Computed values

| Compound | Symmetry | Theory | Average Bader volume of In [Å^3] | Average Bader volume of Al [Å^3] | Average Bader volume of Te [Å^3] |
|---|---|---|---|---|---|
| indium aluminum telluride (InAlTe3) | Cc | r2SCAN+rVV10 | 24.4 | 8.7 | 45.6 |